Calculated properties

ordered Nb3Ga0.5Al0.5 in P-6m2
functional: r2SCAN meta-GGA
formation energy: -0.11 eV/atom

Ge2Ga2S5 in P-3m1, -1.2% biaxial strain parallel to (0001)
functional: HSE06 hybrid DFT
calculated band gap: 0.00 eV